DFT results

At the rev-vdW-DF2 level, the reaction NH2* + O* → NH* + OH* on Si-terminated Mo5Si3(110) shows a N-H bond length in the transition state (breaking bond) of 1.48 angstrom, a H–O distance in the transition state, forming bond of 1.15 angstrom, an absolute value of the transition-state imaginary frequency, frozen slab of 753 1/cm, a net QTAIM charge on the adsorbate in the transition state of -2.19 e and a ZPE(TS) − ZPE(reactant state) of -0.15 eV. At the rev-vdW-DF2 level, the reaction Hf(N(CH3)2)2(NH3)(Cp)* → Hf(HN(CH3)2)(N(CH3)2)(NH2)(Cp)* on Hf/N-terminated HfN(100) (remark: a much lower path may exist; further bonds break past the saddle) shows a N-H bond length in the transition state (breaking bond) of 1.19 angstrom, a N–H distance in the transition state, forming bond of 1.45 angstrom, an absolute value of the transition-state imaginary frequency, frozen slab of 693 1/cm, a net QTAIM charge on the adsorbate in the transition state of -0.71 e and a ZPE(TS) − ZPE(reactant state) of -0.12 eV. According to rev-vdW-DF2, N2H4* dissociation to NH2NH* + H* on CH2CHCHCH2/Ru(0001) with 2.0 CH2CHCHCH2 species/nm² (1.02 nm² cell) has a N-H bond length in the transition state (breaking bond) of 1.48 angstrom, an absolute value of the transition-state imaginary frequency, frozen slab of 1226 1/cm, a net QTAIM charge on the adsorbate in the transition state of -0.22 e and a ZPE(TS) − ZPE(reactant state) of -0.26 eV.